Simulation summary

compound, symmetry, case, theory, result
AlMoV6, No. 38, "Ni-on-Al substitution (Ni_Al), 1 in every 4 substituted", DFT (PBEsol), D(E) averaged from about 0.4 eV below to about 0.4 eV above E_F 1.099 states/eV per atom
rock-salt scandium monosulphide, -, "Zn-on-Sc substitution (ZnSc), 1 in every 16 substituted", hybrid DFT (HSE06), D(E) averaged from about 0.4 eV below to about 0.4 eV above E_F 0.398 states/eV per atom
Si4C3Ge, Pmn21, "neutral Si vacancy (next to 3 C), 32-atom cell", hybrid DFT (HSE06), D(E) averaged from about 0.4 eV below to about 0.4 eV above E_F 0.098 states/eV per atom
NbCo2Ga, Fm-3m, "Cd substituting for Ga, 1 in 8", r2SCAN+rVV10, D(E) averaged from about 0.4 eV below to about 0.4 eV above E_F 0.324 states/eV per atom; spin polarization near E_F 61.97 %; net μ_spin per cell 15 μ_B; largest atomic spin magnetic moment 1.124 μ_B
NiPt2Fe5, No. 55, -, BEEF-vdW, D(E) averaged from about 0.4 eV below to about 0.4 eV above E_F 0.886 states/eV per atom; spin polarization near E_F -50.99 %; largest atomic spin magnetic moment 2.793 μ_B
TiKS2, No. 160, "neutral K vacancy (VK), 28 atoms per supercell", hybrid DFT (HSE06), D(E) averaged from about 0.4 eV below to about 0.4 eV above E_F 0.517 states/eV per atom
Cr16Si2Al9, Fmm2, far pair, DFT (LDA), D(E) averaged from about 0.4 eV below to about 0.4 eV above E_F 0.800 states/eV per atom
NbTaHfN3, No. 156, "neutral Hf vacancy (VHf) (site 1 of 2), 48 atoms per supercell", hybrid DFT (HSE06), D(E) averaged from about 0.4 eV below to about 0.4 eV above E_F 0.174 states/eV per atom